Formula  Symmetry  Functional  Remark  Energy relative to the composition-weighted average of TeSe$_{2}$ and NbSe$_{2}$ in their C2/m forms [meV/atom]
NbTe$_{3}$Se$_{8}$  C2/m  rVV10  doubtful: the cell and its end members may not have kept one structure  43.05